{"compound": "Si dangling bond (backed by two Si and one O) with added S near the interface of SiO2 on Si0.75Ge0.25(001) strained to Si", "system": "Si₀.₇₅Ge₀.₂₅ side of interface 2, d = 0.8 Å", "method": "TASK", "remark": "one site in one model; a metastable level in HSE06; a lower structure may be missing; the passivant also bonds to other atoms; the same calculation in HSE06 missed its lab check", "(+1/0) charge transition level above the VBM of Si₀.₇₅Ge₀.₂₅ [eV]": 0.31, "(0/-1) charge transition level above the VBM of Si₀.₇₅Ge₀.₂₅ [eV]": 0.18}
{"compound": "B_Si–H complex near the interface of HfO₂/SiO₂ on Si₀.₇₅Ge₀.₂₅(001) strained to Si", "system": "0.0 Å into the Si₀.₇₅Ge₀.₂₅ from interface 1, its upper (001) face against SiO₂", "method": "HISS", "remark": "one site in one model; one charge is only metastable; the same calculation in HSE06 missed its lab check", "(0/-2) charge transition level above the VBM of Si₀.₇₅Ge₀.₂₅ [eV]": 1.99}
{"compound": "Ni on Si's site near the interface of pseudomorphic Si0.75Ge0.25 on Si(001)", "system": "1.9 Å deep on the Si side of interface 1, 4 Si bonds at the site", "method": "TASK", "remark": "one site in one model; one charge is only metastable", "(+2/+1) charge transition level above the VBM of Si₀.₇₅Ge₀.₂₅ [eV]": -0.33, "(+1/0) charge transition level above the VBM of Si₀.₇₅Ge₀.₂₅ [eV]": -0.19}